DFT results

Crystal & System & Theory & Remark & Bond length O-Ga [Å] & Bond length O-In [Å] & Bond length O-Al (to the adsorbate) [Å] \\
\hline
amorphous InGaZnO$_4$ with 6.9 OH groups/nm² & surface O atom (bonded to Ga and In, and to Al of the adsorbate; 0.4 Å below the adsorbate-free surface's top heavy atom) beside the adsorbed product of the step O-AlMe(OiPr)* + H2O → O-Al(OH)(OiPr)* + CH4 (earlier: AlMe2(OiPr) monomer binds at O-H and loses Me as CH4), θ = 0.86 nm⁻² & r2SCAN+rVV10 & one small patch, and a learned potential made the glass; the surface is metastable, as it has a lower form; the product may have lower forms & 1.98 & 2.09 & 1.78 \\